HSE gives Cd2MgSe2Te in P3m1 a theoretical smallest direct gap of 1.639 eV.
GGA-PBEsol predicts that TaNb2Mo3Al2 in C2 (remark: without LO-TO splitting) has a maximum zone-center phonon frequency (no LO-TO splitting) of 325 cm^-1.